Simulation summary

PtS6Se2Zr3 (space group R-3m, No. 166) was studied in DFT (PBEsol), where its volume equals 22.2 Å³ per atom. Within PBEsol+D3(BJ), BeSe2 (space group Pnnm, No. 58) (P = 6 GPa) is found to have a calculated band gap of 0.00 eV.